{"compound": "Li2FeO3", "space_group": "C2/m, monoclinic", "method": "r2SCAN+U", "maximum local magnetic moment [μ_B]": 3.45, "net magnetization [T]": 0.93, "lowest energy among non-FM spin configurations, referenced to FM [meV per magnetic atom]": 2}
{"compound": "MnInO(AsO4)", "space_group": "P21/c, monoclinic", "method": "r2SCAN+U+rVV10", "maximum local magnetic moment [μ_B]": 4.20, "net magnetization [T]": 0.00, "lowest energy among non-FM spin configurations, referenced to FM [meV per magnetic atom]": -17}
{"compound": "Mo3Co", "space_group": "Pm-3n, cubic", "method": "r²SCAN", "maximum local magnetic moment [μ_B]": 1.71, "net magnetization [T]": 0.44, "magnitude of the spin polarization at the Fermi level [%]": 26, "lowest energy among non-FM spin configurations, referenced to FM [meV per magnetic atom]": 49}
{"compound": "Ti6Cr6Ge3SiSb2", "space_group": "P-6", "method": "r²SCAN", "maximum local magnetic moment [μ_B]": 2.53, "net magnetization [T]": 0.44, "magnitude of the spin polarization at the Fermi level [%]": 16, "lowest energy among non-FM spin configurations, referenced to FM [meV per magnetic atom]": 127}